{"formula": "WCrSi4", "sg": "P6422", "xc": "r²SCAN", "theoretical density [g/cm^3]": 7.66, "energy relative to the most stable decomposition products [meV/atom]": 71, "atomisation energy per atom [eV atom⁻¹]": 5.24}
{"formula": "trigonal Y5C18P4", "sg": "#164", "xc": "r2SCAN+rVV10", "theoretical density [g/cm^3]": 3.57, "energy relative to the most stable decomposition products [meV/atom]": 36, "atomisation energy per atom [eV atom⁻¹]": 7.05, "DOS at EF [per eV per atom]": 0.12}
{"formula": "tetragonal ruthenium oxide", "sg": "#87", "xc": "r2SCAN+rVV10", "theoretical density [g/cm^3]": 5.67, "energy relative to the most stable decomposition products [meV/atom]": 168, "atomisation energy per atom [eV atom⁻¹]": 5.20, "DOS at EF [per eV per atom]": 0.44, "experiment": "RuO2 (P42/mnm): cohesive energy 5.02 eV per atom (heats of formation); RuO2 (tetragonal, P42/mnm): density 7.05 g/cm³ (298 K)"}
{"formula": "rhombohedral Cu11Zn4GeSe16", "sg": "#160", "xc": "r²SCAN", "theoretical density [g/cm^3]": 5.67, "energy relative to the most stable decomposition products [meV/atom]": 26, "atomisation energy per atom [eV atom⁻¹]": 3.27, "DOS at EF [per eV per atom]": 0.59}
{"formula": "trigonal Ba3Ga2Ge4", "sg": "#157", "xc": "r²SCAN", "theoretical density [g/cm^3]": 5.57, "energy relative to the most stable decomposition products [meV/atom]": 21, "atomisation energy per atom [eV atom⁻¹]": 3.65, "DOS at EF [per eV per atom]": 0.42}
{"formula": "monoclinic KAsP2O7", "sg": "#15", "xc": "r²SCAN", "theoretical density [g/cm^3]": 2.97, "energy relative to the most stable decomposition products [meV/atom]": 47, "atomisation energy per atom [eV atom⁻¹]": 4.85}
{"formula": "monoclinic Cs6Cu2Si2Te7Se", "sg": "#6", "xc": "r²SCAN", "theoretical density [g/cm^3]": 4.30, "energy relative to the most stable decomposition products [meV/atom]": 43, "atomisation energy per atom [eV atom⁻¹]": 3.03}
{"formula": "BaLa4Ti4O15", "sg": "P-3", "xc": "r²SCAN", "theoretical density [g/cm^3]": 6.11, "energy relative to the most stable decomposition products [meV/atom]": 21, "atomisation energy per atom [eV atom⁻¹]": 6.88}
{"formula": "Hf3Zr2NbN6", "sg": "C2/m", "xc": "r²SCAN", "theoretical density [g/cm^3]": 10.64, "energy relative to the most stable decomposition products [meV/atom]": 60, "atomisation energy per atom [eV atom⁻¹]": 7.27, "DOS at EF [per eV per atom]": 0.28}
{"formula": "YFe4P12", "sg": "Im-3", "xc": "r²SCAN", "theoretical density [g/cm^3]": 4.87, "energy relative to the most stable decomposition products [meV/atom]": 31, "atomisation energy per atom [eV atom⁻¹]": 4.27, "DOS at EF [per eV per atom]": 0.37}
{"formula": "tetragonal LiIn4P3Te2", "sg": "#119", "xc": "r2SCAN+rVV10", "theoretical density [g/cm^3]": 4.83, "energy relative to the most stable decomposition products [meV/atom]": 17, "atomisation energy per atom [eV atom⁻¹]": 3.28}
{"formula": "hexagonal MoC2", "sg": "#194", "xc": "r2SCAN+D4", "theoretical density [g/cm^3]": 7.00, "energy relative to the most stable decomposition products [meV/atom]": 931, "DOS at EF [per eV per atom]": 0.44}
{"formula": "InGa2AlSb4", "sg": "I-42m", "xc": "r2SCAN+rVV10", "theoretical density [g/cm^3]": 5.30, "energy relative to the most stable decomposition products [meV/atom]": 10, "atomisation energy per atom [eV atom⁻¹]": 3.16}
{"formula": "InSb3O6", "sg": "P21/c", "xc": "r2SCAN+rVV10", "theoretical density [g/cm^3]": 6.00, "energy relative to the most stable decomposition products [meV/atom]": 39, "atomisation energy per atom [eV atom⁻¹]": 4.34}
{"formula": "rhombohedral YMg3Hf12C4N12", "sg": "#166", "xc": "r²SCAN", "theoretical density [g/cm^3]": 11.12, "energy relative to the most stable decomposition products [meV/atom]": 17, "atomisation energy per atom [eV atom⁻¹]": 7.08, "DOS at EF [per eV per atom]": 0.15}
{"formula": "cubic Ba2HfZrO6", "sg": "#225", "xc": "GGA-PBEsol", "theoretical density [g/cm^3]": 7.34, "energy relative to the most stable decomposition products [meV/atom]": 0}